Crystal & Space group & System & Method & Remark & Result & lab value \\
\hline
LiNbO3-type MgTiO3 & R3c & - & r2SCAN & - & calculated band gap 3.89 eV & MgTiO3 (R-3): band gap = 3.7 eV (298 K) \\
Ga3CuAs2Se2 & P-4m2 & (001) slab & r2SCAN+rVV10 & - & surface energy 0.48 J/m2 & - \\
normal spinel magnesium aluminium oxide & - & - & Slack's formula on r2SCAN's elastic constants & - & lattice thermal conductivity at 300 K by Slack's formula 17.8 W/(m K) & thermal conductivity = 15.1 W/(m K) (spinel, ceramic) \\
TiCaF5 & C2/c & - & HSE06, on the structure from r2SCAN+U & - & electronic permittivity 2.09 & - \\
ullmannite-type PdSbS & - & (100) slab & r2SCAN+rVV10 & - & surface energy 0.70 J/m2 & - \\
AlZn2AgS4 & I-42m & - & r2SCAN & - & formation energy -0.93 eV/atom & - \\
SnZnLi2Te4 & I-42m & - & HSE06 & - & calculated least direct gap 1.42 eV; calculated band gap with spin-orbit coupling 1.12 eV; density 4.72 g/cm³; energy above competing phases 11 meV/atom & - \\
Mo2FeTlO8 & P-3m1 & - & HSE06 & the magnetic order is undecided & net magnetic moment 0.00 μB/atom & - \\
Ta4ScC4 & C2/m & - & r2SCAN & - & density 12.24 g/cm³; energy above competing phases 17 meV/atom; cohesive energy 8.14 eV/atom; states at Fermi level 0.24 per eV per atom & - \\
Cu2LaSb2 & Cmcm & (131) slab & r2SCAN+rVV10 & - & work function 3.85 eV & - \\
TbZnPO & P4/nmm & - & HSE06 & 4f levels left out & calculated least direct gap 1.98 eV; calculated band gap with spin-orbit coupling 1.95 eV & - \\
YNb3O9 & Pmc21 & (001) surface & r2SCAN & - & surface energy 0.93 J/m2 & - \\
dihafnium silicide & I4/mcm & - & r2SCAN & - & spin polarisation of the current, negative for the minority spin 0.00 %; lowest plasma frequency of any direction 2.79 eV; highest plasma frequency of any direction 4.81 eV; resistivity times mean free path 20.3 10⁻¹⁶ Ω m²; resistivity times mean free path, along the best axis 11.8 10⁻¹⁶ Ω m²; resistivity times mean free path, along the worst axis 31.6 10⁻¹⁶ Ω m² & - \\
Ag2Sr5O8 & Immm & - & HSE06 & - & calculated band gap 2.95 eV & - \\
GaBe2CuTe4 & I-42m & - & HSE06 & - & calculated band gap 1.61 eV & - \\
Al2PtHf6 & P-62m & (21-31) slab & r2SCAN & - & surface energy 2.11 J/m2 & - \\
CoBiTeO6 & P-31c & - & r2SCAN+U & - & static dielectric constant 21.4 & - \\
chalcopyrite copper aluminium disulphide & - & - & Slack's formula on r2SCAN+D3's elastic constants & - & lattice thermal conductivity at 300 K by Slack's formula 5.11 W/(m K) & - \\
TaMg2N3 & Cmc21 & - & r2SCAN+rVV10 & - & lattice thermal conductivity in its best direction at 300 K by the Boltzmann equation in r2SCAN 37.65 W/(m K) & - \\
SnTl3Zr12 & Im-3m & (411) slab & r2SCAN & - & surface energy 1.75 J/m2 & - \\
CeLi2P2 & P-3m1 & - & r2SCAN+rVV10 & - & density 3.64 g/cm³; energy above competing phases 14 meV/atom; cohesive energy 4.06 eV/atom & density = 3.45 g/cm³ (hexagonal, X-ray density, X-ray diffraction) \\
SrTiB2O6 & R-3 & - & r2SCAN & - & net magnetic moment 0.00 μB/atom & - \\
Al2Fe5Si & I4/mmm & (112) slab & r2SCAN & - & surface energy 2.04 J/m2 & - \\
cubic SrZrO3 & Pm-3m & (210) surface & r2SCAN & - & surface energy 1.34 J/m2 & - \\